DFT results

compound & symmetry & case & method & result & measured \\
\hline
erlichmanite (osmium disulfide) & - & (001) facet, 11.3 Å film & DFT (PBE) & surface energy per unit area 1.33 J m⁻² & - \\
tetragonal NiPdCo & I4mm & - & DFT (PBE) & net spin moment 0.92 μB per atom & - \\
Bi2O2Te & Fmmm & - & DFT (PBEsol) & electronic density of states near the Fermi level (within about 0.4 eV) 0.054 states/eV per atom; max. Γ phonon freq. (computed cell) 433.0 cm^-1 & - \\
rock-salt ZnO & Fm-3m & (110) surface, 10.7 Å film & PBEsol+U & CBM depth below vacuum 5.28 eV & ZnO (wurtzite, P63mc): electron affinity 4.35 eV \\